First-principles data

Compound, Case, Functional, Remark, "Change from the bulk in the spacing between cation layers 1 and 2 (counted from the surface, mean of both faces) [%]"
a free-standing (101) film of 2 cation layers cut from tetragonal (P42/nmc) HfO2, "indexed on a 3.6 × 3.6 × 5.2 Å cell, bare", r2SCAN+rVV10, this method missed its lab check, -4.0